{"compound": "SrCaGa", "space_group": "Pnma, #62", "method": "DFT-r2SCAN", "magnetic moment [μB/atom]": 0.31}